Computed values

We ran BEEF-vdW on rev-vdW-DF2 geometries on an ordered monolayer of the carboxylic acid C12H25NO2 (R-COOH → RCOO* + ½ H2, R = 11-aminoundecyl) on clean Ta(110) (5.21 × 10¹⁴ molecules/cm², 2 per cell) (remark: not checked against measurements) and found that its work function of the bare surface is 5.01 eV.